Computed values

When the ordered Hf0.5Zr0.5N(11-20) surface [No. 194] (d_slab = 4.8 Å) is calculated with HSE06, the density of states within about 0.2 eV of the Fermi energy is 0.263 states/eV per atom. When the V2FePt3(010) surface [No. 65] (d_slab = 11.3 Å) is calculated with PBEsol (remark: not the ground state; doubtful), the density of states within about 0.2 eV of the Fermi energy is 1.110 states/eV per atom, the near-EF spin polarization is -18.92 % and the highest spin magnetic moment among all atomic sites is 2.359 Bohr magnetons. We ran HSE06 on the Sc2InSe(11-20) surface [No. 166] (d_slab = 7.3 Å) and found that its density of states within about 0.2 eV of the Fermi energy is 0.651 states/eV per atom. We ran BLYP on the HfNiGe2(100) surface [No. 31] (d_slab = 7.8 Å) and found that its density of states within about 0.2 eV of the Fermi energy is 0.580 states/eV per atom. We ran r²SCAN on the TiTaMo2(110) surface [No. 99] (d_slab = 4.4 Å) and found that its density of states within about 0.2 eV of the Fermi energy is 1.480 states/eV per atom. When the Ti4AgAl5(110) surface [No. 123] (d_slab = 8.0 Å) is calculated with HSE06, the density of states within about 0.2 eV of the Fermi energy is 0.591 states/eV per atom. When AuAl8 [No. 139] is calculated with LDA, the density of states within about 0.2 eV of the Fermi energy is 0.334 states/eV per atom. We ran HSE06 on WPt5 [R32] and found that its density of states within about 0.2 eV of the Fermi energy is 0.602 states/eV per atom. We ran r²SCAN on BaHg2 [No. 74] and found that its density of states within about 0.2 eV of the Fermi energy is 0.682 states/eV per atom. When the (110) surface of V3CoNi2 [P4/mmm] (8.9 Å film) is calculated with PBEsol, the density of states within about 0.2 eV of the Fermi energy is 1.123 states/eV per atom. We ran PBEsol on the Ti6C3O2(110) surface [No. 12] (d_slab = 4.3 Å) and found that its density of states within about 0.2 eV of the Fermi energy is 0.766 states/eV per atom. When the Fe5Pt2Pd2Ni(110) surface [No. 99] (d_slab = 7.5 Å) is calculated with HSE12, the density of states within about 0.2 eV of the Fermi energy is 0.225 states/eV per atom, the near-EF spin polarization is -4.24 % and the highest spin magnetic moment among all atomic sites is 3.596 Bohr magnetons. When the ScTiSnN(10-10) surface [No. 186] (d_slab = 13.7 Å) is calculated with r²SCAN, the density of states within about 0.2 eV of the Fermi energy is 0.575 states/eV per atom. When the Ba2Au6ZnGa(10-10) surface [No. 166] (d_slab = 7.9 Å) is calculated with r²SCAN, the density of states within about 0.2 eV of the Fermi energy is 0.363 states/eV per atom. We ran N12 on a (101) film of Lu2BiO2 (about 7 Å thick (on the ordered crystal's own axes), with La for the outermost Lu) and found that its density of states within about 0.2 eV of the Fermi energy is 0.272 states/eV per atom. When the D022 MoNi3(100) surface (d_slab = 7.1 Å) is calculated with HISS, the density of states within about 0.2 eV of the Fermi energy is 0.474 states/eV per atom. We ran HSE06 on Au5Cu [No. 189] and found that its density of states within about 0.2 eV of the Fermi energy is 0.251 states/eV per atom. We ran r²SCAN+SOC on the (10-10) surface of SrPtZn [P-62m] (6.3 Å film) and found that its density of states within about 0.2 eV of the Fermi energy is 0.335 states/eV per atom. We ran PBEsol on rocksalt NpAs and found that its density of states within about 0.2 eV of the Fermi energy is 3.570 states/eV per atom, its average vF is 0.810 10⁵ m/s, its near-EF spin polarization is 92.07 % and its highest spin magnetic moment among all atomic sites is 3.365 Bohr magnetons. Experimentally, NpAs (Fm-3m) has an ordered moment of 2.5 μB (NaCl type, for Np). We ran HISS on the Hf2ZrNbN4(11-20) surface [No. 187] (d_slab = 4.6 Å) and found that its density of states within about 0.2 eV of the Fermi energy is 0.515 states/eV per atom. We ran PBEsol on a (110) film of VIrCuGa (roughly 10 Å in thickness, outermost Cu sites occupied by Mn) (remark: doubtful) and found that its density of states within about 0.2 eV of the Fermi energy is 0.664 states/eV per atom, its near-EF spin polarization is 1.60 % and its highest spin magnetic moment among all atomic sites is 2.661 Bohr magnetons. When the (110) surface of Nb2W3Mo6 [C2/m] (8.8 Å film) is calculated with rMS-RPBEl, the density of states within about 0.2 eV of the Fermi energy is 0.820 states/eV per atom. When the Mn2IrN(11-20) surface [No. 187] (d_slab = 4.0 Å) is calculated with r²SCAN (remark: doubtful: the cells may be in different spin or electronic states, so their differences needn't come from the stated change), the density of states within about 0.2 eV of the Fermi energy is 0.530 states/eV per atom and the near-EF spin polarization is -2.37 %. We ran PBEsol on the Hf2WTiO8(100) surface [No. 35] (d_slab = 10.0 Å) and found that its density of states within about 0.2 eV of the Fermi energy is 0.252 states/eV per atom, its near-EF spin polarization is 71.46 % and its highest spin magnetic moment among all atomic sites is 0.774 Bohr magnetons. We ran PBEsol on the MnFe4(001) surface [No. 69] (d_slab = 9.9 Å) and found that its density of states within about 0.2 eV of the Fermi energy is 1.140 states/eV per atom, its near-EF spin polarization is 19.13 % and its highest spin magnetic moment among all atomic sites is 2.429 Bohr magnetons. We ran TM on the Hf2ZrIrAu2Al3(010) surface [No. 38] (d_slab = 11.6 Å) and found that its density of states within about 0.2 eV of the Fermi energy is 0.547 states/eV per atom. When the Pt3Ni(110) surface [No. 47] (d_slab = 8.8 Å) is calculated with HSE12, the density of states within about 0.2 eV of the Fermi energy is 0.360 states/eV per atom, the near-EF spin polarization is -3.69 % and the highest spin magnetic moment among all atomic sites is 1.547 Bohr magnetons. When Nb2Rh [No. 140] is calculated with r²SCAN+SOC, the density of states within about 0.2 eV of the Fermi energy is 0.779 states/eV per atom. When the (11-20) surface of InGaTe [P3m1] (10.4 Å film) is calculated with HSE06, the density of states within about 0.2 eV of the Fermi energy is 0.215 states/eV per atom. When the Co2NiAl(11-20) surface [No. 160] (d_slab = 6.4 Å) is calculated with PBEsol, the density of states within about 0.2 eV of the Fermi energy is 1.105 states/eV per atom, the near-EF spin polarization is -49.28 % and the highest spin magnetic moment among all atomic sites is 1.847 Bohr magnetons. When CuZn2Al [No. 59] is calculated with r²SCAN, the density of states within about 0.2 eV of the Fermi energy is 0.191 states/eV per atom. We ran PBEsol on the Nb2Co(101) surface [No. 140] (d_slab = 3.8 Å) and found that its density of states within about 0.2 eV of the Fermi energy is 1.300 states/eV per atom.